With DFT-PBEsol, we obtain for siderite (FeCO₃) (in the unit cell of MnCO₃) an average nearest-neighbor distance of 1.473 Å and an average distance from the Fe site to its 6 nearest neighbors of 2.170 Å.

With DFT-PBE, we obtain for Zr₂VRu₃Si₃ (Amm2) (under biaxial strain of +2.4% in the (001) plane, other dimensions fixed) an average nearest-neighbor distance of 2.563 Å, a minimum first-shell coordination distance d_min of Ru of 2.447 Å and a longest Ru bond length in the first coordination shell of 3.092 Å.

With DFT-r2SCAN, we obtain for a 2D sheet of WReS₃Te an average nearest-neighbor distance of 2.437 Å, a separation of the outermost nuclei along the surface normal of 3.428 Å, an a of 3.381 Å, a cell length b of 5.554 Å and an average distance from the Re site to its 6 nearest neighbors of 2.449 Å.

Calculations on ordered YAl₀.₅Ga₀.₅O₃ (R3) (in the unit cell of Sc₂AlGaO₆) with DFT-PBEsol yield an average nearest-neighbor distance of 1.933 Å and an average distance from the Y site to its 6 nearest neighbors of 2.289 Å.

Calculations on Na₃BN₂ (P2₁/c) (under biaxial strain of +1.6% in the (100) plane, other dimensions fixed) with DFT-r2SCAN yield an average nearest-neighbor distance of 1.904 Å, a minimum first-shell coordination distance d_min of N of 1.349 Å and a longest N bond length in the first coordination shell of 1.351 Å.

Calculations on Ba2ZrTiO6 (Amm2) (+3% biaxial strain in the (001) plane, other dimensions held) with DFT-PBEsol yield an average nearest-neighbor distance of 2.134 Å, a minimum first-shell coordination distance d_min of Ba of 2.798 Å and a longest Ba bond length in the first coordination shell of 3.071 Å.

Calculations on Fe₃Co₄Ni₅ (P2/m) ([001]–[010] shear strain: +1.5%) with DFT-PBEsol yield an average nearest-neighbor distance of 2.430 Å, a minimum first-shell coordination distance d_min of Co of 2.429 Å and a longest Co bond length in the first coordination shell of 2.486 Å.

With DFT-PBEsol, we obtain for InGaN2 (P-4m2) (+1% biaxial strain in the (001) plane, other dimensions held) an average nearest-neighbor distance of 2.028 Å, a minimum first-shell coordination distance d_min of N of 1.987 Å and a longest N bond length in the first coordination shell of 2.151 Å.

Calculations on a 2D sheet of ordered W₀.₂₅Mo₀.₇₅O₃ (uniaxially strained in-plane by +2%, normal to a shortest lattice vector, remaining dimensions unchanged) with DFT-r2SCAN yield an average nearest-neighbor distance of 1.801 Å, a separation of the outermost nuclei along the surface normal of 6.303 Å, a minimum first-shell coordination distance d_min of O of 1.662 Å and a longest O bond length in the first coordination shell of 1.966 Å.

Calculations on ScYN2 (P3m1) (on the lattice of ScInN2) with DFT-PBE yield an average nearest-neighbor distance of 2.293 Å and an average distance from the Y site to its 6 nearest neighbors of 2.354 Å.

With DFT-PBE, we obtain for HfSnS4 (Cmmm) (+2% biaxial strain in the (001) plane, other dimensions held) an average nearest-neighbor distance of 2.535 Å, a minimum first-shell coordination distance d_min of Hf of 2.522 Å and a longest Hf bond length in the first coordination shell of 2.645 Å.

With PBE+D3(BJ), we obtain for 1T-SnSe₂ (P3̄m1) ([112̄0]–[11̄00] shear strain: +2.25%) an average nearest-neighbor distance of 2.713 Å, a minimum first-shell coordination distance d_min of Sn of 2.713 Å and a longest Sn bond length in the first coordination shell of 2.741 Å.